Computed values

crystal, symmetry, case, functional, remark, result
BaCdBiF (barium cadmium bismuth fluoride), P4/nmm, -, r²SCAN, -, effective mass of electrons 0.18 m_0
Sr3MgV2O9 (strontium magnesium vanadium oxide), P-3m1, "point defect Si(V), sublattice concentration 1/6", HSE, doubtful: it includes the strain energy of another functional's geometry, energy of substitution 1.7 eV
Sr2HgAsSb(110) slab, Cmc2_1, 8.8-Å-thick slab, BLYP+D3, -, E_vac − E_CBM 1.4 eV
intermetallic Ti4W(010) slab, P2_1/m, 6.9-Å-thick slab, HSE, -, vacuum work function 4.6 eV
intermetallic FePt3, P4/mmm, "point defect W(Fe), sublattice concentration 1/8", r²SCAN, -, energy of substitution -0.2 eV
MgCdHg3Te5 (magnesium cadmium mercury telluride), Imm2, "(010)-oriented surface, 6.9-Å-thick slab", HSE, -, ionization energy 5.4 eV
intermetallic WRhPt14, P4/mmm, "point defect V(Pt)^{0} (site 4 of 5), supercell size: 32 atoms, reference: pure elements", r²SCAN+SOC, doubtful: it includes the strain energy of another functional's geometry, ΔEf 0.9 eV
LaAuO3 (lanthanum gold oxide), P2_1/m, "point defect V(O)^{0} (4-fold site), supercell size: 30 atoms, reference: pure elements", GGA-PBEsol, -, ΔEf 2.6 eV
BaFeTeO6(11-20) slab, P312, 7.6-Å-thick slab, GGA-PBEsol, -, magnetization M 0.4 μ_B/atom
YScZnIn, F-43m, "(110) surface, 7.5 Å film", r²SCAN, -, vacuum work function 3.9 eV
Hf2ZrCN2, C2/m, "point defect H(N), sublattice concentration 1/10", SevenNet-l3i5 (machine-learned potential), -, energy of substitution 2.8 eV
Mg2AgGaTe4 (magnesium silver gallium telluride), I-42m, "point defect Sn(Ga), sublattice concentration 1/4", r²SCAN+rVV10, doubtful: it includes the strain energy of another functional's geometry, energy of substitution 1.2 eV